Computed values

Formula & Symmetry & Theory & Result \\
\hline
Mg$_3$CaSi$_4$O$_{12}$ & #5 & r2SCAN meta-GGA & root-mean-square displacement of calcium atoms along a at 298 K 0.096 Å; square root of the b-axis mean-square displacement of Ca at 298 K 0.073 Å; rms thermal displacement of Ca atoms parallel to c at 298 K 0.079 Å; root-mean-square displacement of magnesium atoms along a at 298 K 0.081 Å; square root of the b-axis mean-square displacement of Mg at 298 K 0.078 Å; rms thermal displacement of Mg atoms parallel to c at 298 K 0.072 Å \\
Cs$_2$Zn$_3$O$_4$ (cesium zinc oxide) & #72 & r2SCAN meta-GGA & root-mean-square displacement of cesium atoms along a at 298 K 0.141 Å; square root of the b-axis mean-square displacement of Cs at 298 K 0.137 Å; rms thermal displacement of Cs atoms parallel to c at 298 K 0.136 Å; root-mean-square displacement of zinc atoms along a at 298 K 0.090 Å; square root of the b-axis mean-square displacement of Zn at 298 K 0.099 Å; rms thermal displacement of Zn atoms parallel to c at 298 K 0.109 Å \\
Y$_{4}$CaSrS$_{8}$ & R3m & r²SCAN+rVV10 & rms thermal displacement of S atoms parallel to c at 298 K 0.115 Å; root mean square atomic displacement (S, ⊥ c, 298 K) 0.111 Å \\
YSr$_2$SbO$_6$ & #14 & r2SCAN meta-GGA & root-mean-square displacement of strontium atoms along a at 298 K 0.084 Å; square root of the b-axis mean-square displacement of Sr at 298 K 0.088 Å; rms thermal displacement of Sr atoms parallel to c at 298 K 0.085 Å; root-mean-square displacement of yttrium atoms along a at 298 K 0.061 Å; square root of the b-axis mean-square displacement of Y at 298 K 0.061 Å; rms thermal displacement of Y atoms parallel to c at 298 K 0.061 Å \\